Calculated properties

Within HSE06, the AuInBi(112̄0) surface in P6₃mc (9.0 Å thick film) is found to have a density of states within about 0.2 eV of the Fermi level of 0.307 states/eV per atom.